AgSbS2 (Pnma), P substituting for Sb, 1 in 8 by HSE (remark: doubtful: it includes the strain energy of another functional's geometry) → substitution energy 0.43 eV
SrMg4AgZn2 (R-3m), cadmium-on-silver substitution, 1 in 4 by GGA-PBEsol → substitution energy 0.25 eV
LiCo6Ge6 (P-31m), antimony-on-germanium substitution (site 3 of 3), 1 in 18 by SevenNet-0 (machine-learned potential) → substitution energy 0.13 eV
KCu2NbSe4 (Pm), antimony-on-selenium substitution (next to 1 Cu and 1 Nb), 1 in 16 by vdW-DF-cx (remark: doubtful: it includes the strain energy of another functional's geometry) → substitution energy 2.42 eV
BaAg3Sn (I4mm), Zn substituting for Ag (5-fold site), 1 in 15 by GGA-PBEsol → substitution energy -0.28 eV
La4SnSb2 (I-42d), germanium-on-tin substitution, 1 in 4 by MACE-MPA-0 (machine-learned potential) → substitution energy -0.06 eV
HgCr2Se4 (mercury chromium selenide) (I4_1/amd), silver-on-mercury substitution, 1 in 4 by GGA-PBEsol → substitution energy 0.21 eV
SrAsH (P21/m), Se substituting for As, 1 in 16 by BEEF-vdW (remark: doubtful: it includes the strain energy of another functional's geometry) → substitution energy -0.12 eV
Ta2CrRu (Fm-3m), Cu substituting for Ru, 1 in 8 by TM (remark: doubtful: it includes the strain energy of another functional's geometry) → substitution energy 1.51 eV
MnPdCu4 (F-43m), rhenium-on-manganese substitution, 1 in 4 by r²SCAN → substitution energy 2.02 eV
3R-silver gallium oxide, antimony-on-silver substitution, 1 in 7 by PET-OMat-S (machine-learned potential) → substitution energy 0.33 eV
InGa2Al3Sb6 (Cm), silicon-on-gallium substitution (site 2 of 2), 1 in 6 by mBEEF (remark: doubtful: it includes the strain energy of another functional's geometry) → substitution energy 1.35 eV
In3O4 (I4_1/amd), zinc-on-indium substitution (4-fold site), 1 in 12 by PET-MAD-S 1.6 (machine-learned potential) → substitution energy -0.32 eV
Mg2NbRh4In (P4/mmm), germanium-on-indium substitution, 1 in 4 by r2SCAN+SOC (remark: doubtful: it includes the strain energy of another functional's geometry) → substitution energy 0.19 eV
SrLa2InN (P2/m), Pb substituting for In, 1 in 6 by HSE → substitution energy -0.77 eV
Rb3KAg2Sb2 (Pm), tellurium-on-antimony substitution (site 2 of 2), 1 in 8 by SevenNet-l3i5 (machine-learned potential) → substitution energy -1.08 eV